DFT results

With DFT (r2SCAN), we obtain for ordered Ga1.5Al0.5O3(0 0 1) surface [#2] (terminated by 2 O over GaAl) a theoretical Eg,surf of 2.19 eV.
With r2SCAN+rVV10, we obtain for C12H8Cl2CoN4S2(1 1 0) surface [#2] (terminated by a half-occupied layer of H over H) a theoretical Eg,surf of 0.97 eV.
With DFT (r2SCAN), we obtain for ZrMgO3(11-20) surface [#161] (terminated by O over 2 O) a theoretical Eg,surf of 4.37 eV.
Calculations on Ga2MgGeN4(1 0 1) surface [#121] (terminated by a half-occupied layer of Mg over N) with DFT (r2SCAN) yield a theoretical Eg,surf of 1.33 eV.
Calculations on Rb2GeS3(0 0 1) surface [#12] (terminated by S over Rb) with r2SCAN+rVV10 yield a theoretical Eg,surf of 2.63 eV.
With DFT (r2SCAN), we obtain for NiNa2RbO2(1 0 0) surface [#139] (terminated by NiNa2RbO2 over NiNa2RbO2) a theoretical Eg,surf of 0.59 eV.
With r2SCAN+U, we obtain for MoGaF6(01-12) surface [#148] (terminated by F over 2 F) a theoretical Eg,surf of 3.11 eV.
Calculations on the (100) surface of BiSbS3 [Pnma] (ending in S over Sb) with r2SCAN+rVV10 yield a theoretical Eg,surf of 1.34 eV.
Calculations on Y3AsO6(0 1 0) surface [#36] (terminated by As over 2 O, O and 2 Y) with DFT (r2SCAN) yield a theoretical Eg,surf of 0.27 eV.
With r2SCAN+rVV10, we obtain for the (011) surface of KCeSiS4 [P21/m] (ending in KS over S) a theoretical Eg,surf of 0.84 eV.
Calculations on the (010) surface of Ge4Se3S [Pmn21] (ending in Ge2Se2 over Ge2SeS) with DFT (r2SCAN) yield a theoretical Eg,surf of 0.97 eV.
Calculations on Mn(H2PO4)2·2H2O(0 1 1) surface [#14] (terminated by a half-occupied layer of H4O2 over O, PO, H, HO, O, a half-occupied layer of H4O2 and H) with r2SCAN+U+rVV10 yield a theoretical Eg,surf of 4.30 eV.
Calculations on the (001) surface of thortveitite-type Ca2As2O7 [C2/m] (ending in half a plane of Ca over 2 O) with DFT (r2SCAN) yield a theoretical Eg,surf of 3.82 eV.
With DFT (r2SCAN), we obtain for PaK2F7(2 0 -1) surface [#15] (terminated by a half-occupied layer of F over F) a theoretical Eg,surf of 4.63 eV.
Calculations on MnSr2Si2O7(1 1 0) surface [#113] (terminated by a half-occupied layer of Mn over 2 O) with r2SCAN+U yield a theoretical Eg,surf of 2.76 eV.
With DFT (r2SCAN), we obtain for YbHCl(1 0 3) surface [#129] (terminated by YbCl over H) a theoretical Eg,surf of 0.55 eV.